Compound	Space group	Theory	Result
Al2B28Sc	P1, no. 1	r2SCAN shifted to the HSE06 gap	computed optical absorption onset relative to Eg 0.12 eV; direct absorption onset at α = 10 μm⁻¹ 0.87 eV; absorption coefficient at 589 nm from direct transitions 11 per μm; ideal PCE at 0.5 μm absorber thickness (direct transitions only) 19.4 %
Ca6N2Te3	I4/mmm, no. 139	hybrid DFT (HSE06)	computed energy gap 2.02 eV
Y3Pd20Ge6	Fm-3m	DFT (r2SCAN)	average volume per atom 16.4 Å³ per atom
Sr6N3Br2Cl	P-3m1	DFT (r2SCAN)	mean Bader basin volume V_Bader of Sr 19.1 Å³; mean Bader basin volume V_Bader of N 23.0 Å³; mean Bader basin volume V_Bader of Br 36.3 Å³; mean Bader basin volume V_Bader of Cl 31.9 Å³